When AlTiBi2O6 [P4/mmm] is calculated with GGA-PBEsol, the frequency of the lowest Γ-point optical mode (negative values denote imaginary frequencies) is -159.6 cm-1.

When ZnCl2 [R-3m] is calculated with vdW-DF-C09, the frequency of the lowest Γ-point optical mode (negative values denote imaginary frequencies) is 139.1 cm-1.

When CaC2-type BaO2 (+2% equibiaxial strain in (110), other strain components zero) is calculated with GGA-PBE, the frequency of the lowest Γ-point optical mode (negative values denote imaginary frequencies) is 60.46 cm-1, the ε_∞ (isotropic average) is 3.472 and the polarization-averaged long-wavelength refractive index is 1.863. Measurements on unstrained BaO2 (I4/mmm) find a refractive index of 1.775 (at 589 nm, middle principal value).

We ran GGA-PBE on PbSi3C4 [P3m1] (uniaxial strain ε = +0.75% along [11-20]) and found that its frequency of the lowest Γ-point optical mode (negative values denote imaginary frequencies) is 90.55 cm-1.

When HfKCsF6 [P3m1] is calculated with GGA-PBEsol, the frequency of the lowest Γ-point optical mode (negative values denote imaginary frequencies) is -39.57 cm-1 and the ε_∞ (isotropic average) is 2.227.

We ran MACE-MPA-0 (machine-learned potential) on ScMgKH6 [P-6m2] and found that its frequency of the lowest Γ-point optical mode (negative values denote imaginary frequencies) is -699.2 cm-1.

We ran PET-OMAD-S (machine-learned potential) on Zr3N [R-3c] (-2.25% biaxial strain in the (0001) plane) and found that its frequency of the lowest Γ-point optical mode (negative values denote imaginary frequencies) is 108.3 cm-1.

When GaIn3PSb3 [Pmm2] (biaxial ε_∥ = +0.75%, (001) plane) is calculated with MACE-MPA-0 (machine-learned potential), the frequency of the lowest Γ-point optical mode (negative values denote imaginary frequencies) is 42.51 cm-1.

When BaLiP [P-6m2] is calculated with PET-MAD-S 1.6 (machine-learned potential), the frequency of the lowest Γ-point optical mode (negative values denote imaginary frequencies) is 116.0 cm-1.

When In2PAs [P-4m2] is calculated with RPBE, the frequency of the lowest Γ-point optical mode (negative values denote imaginary frequencies) is 60.04 cm-1.

We ran GGA-PBEsol on beta-NaS [P63/mmc] (+1% biaxial strain in the (0001) plane, other dimensions held) and found that its frequency of the lowest Γ-point optical mode (negative values denote imaginary frequencies) is 65.47 cm-1.

When Ba2TiNbO6 [P4/mmm] is calculated with MACE-MPA-0 (machine-learned potential), the frequency of the lowest Γ-point optical mode (negative values denote imaginary frequencies) is -98.54 cm-1.